| compound | space group | case | theory | remark | electron affinity [eV] |
|---|---|---|---|---|---|
| (001)-oriented Rb2GeS3 surface | #12 | terminated by S over Rb, from the bulk band edges | HSE06 | - | 2.23 |
| (001)-oriented Pb3SnTe4 surface | #123 | terminated by PbTe over PbTe and PbTe, from the bulk band edges | r2SCAN+rVV10 | - | 3.66 |
| (100)-oriented Ca4As2S surface | #122 | terminated by half a layer of Ca over As, from the bulk band edges | r2SCAN | - | 1.70 |
| (001)-oriented ErBi2O4Br surface | #123 | terminated by half a layer of Br over Bi, from the bulk band edges | r2SCAN | 4f levels left out | 5.13 |